Simulation summary

We ran MACE-MPA-0+D3(BJ) (machine-learned potential) on GaInCdO4 in Imma and found that its bulk modulus is 139 GPa.

We ran WC on MoP2 (molybdenum diphosphide) in C2/m and found that its density of states within about 0.4 eV of the Fermi level is 0.276 states/eV per atom.

We ran DFT-PBE on the neutral Cu interstitial in HfBa2O4 in I4/mmm (35-atom cell, chemical potentials of the pure elements) and found that its formation energy is 4.4 eV.

We ran PW91 on the (110) face of B1 strontium telluride (9.4 Å thick film) (remark: doubtful: it includes the strain energy of another functional's geometry) and found that its surface energy is 0.6 J/m².

When the (010) face of GaIn2As3 in Cc (12.6 Å thick film) is calculated with vdW-DF-C09, the electron affinity is 4.2 eV.

We ran hybrid DFT (HSE06) on a 2D sheet of Bi5Sb3S6Se6 and found that its computed band gap is 1.4 eV.

When ZrHgS3 in R-3c is calculated with DFT-PBEsol (remark: without LO-TO splitting), the highest zone-center phonon is 385 cm⁻¹.

When AlGaInAs3 in P3m1 is calculated with MACE-MPA-0 (machine-learned potential), the volume is 25 Å³ per atom.

We ran PBE+D3(BJ) on S at the Se position in β-indium monoselenide (on 1 of 16 sublattice sites) and found that its substitution energy is -0.2 eV.

We ran hybrid DFT (HSE06) on the (11-20) surface of Sn2SbCl in R-3m (4.5 Å film) and found that its computed band gap is 0.9 eV.

When V substituting for Mo (3-fold site) in Ta3Mo3C4Si2 in P-3m1 (11.1% V) is calculated with DFT-PBE, the density of states within about 0.4 eV of the Fermi level is 0.550 states/eV per atom.

We ran optB88-vdW on the (001) face of C11b tungsten disilicide (3.9 Å thick film) (remark: doubtful: it includes the strain energy of another functional's geometry) and found that its surface energy is 2.4 J/m².